SrY2S4 (Pnma): calculated and measured properties

Density: calculated: r2SCAN 3.79 g/cm³; r2SCANh 3.8 g/cm³; r2SCAN+rVV10 3.84 g/cm³ | experiment: 3.82 g/cm³ (orthorhombic, X-ray density)
Band gap: calculated: HSE06 2.76 eV; r2SCAN 2.23 eV; r2SCANh 2.82 eV; HISS 3.21 eV; an optimally tuned hybrid with spin-orbit coupling 3.39 eV; evGW0 3.58 eV; G0W0 with spin-orbit coupling 3.33 eV; r2SCAN+rVV10 2.17 eV | experiment: 3.1 eV (orthorhombic)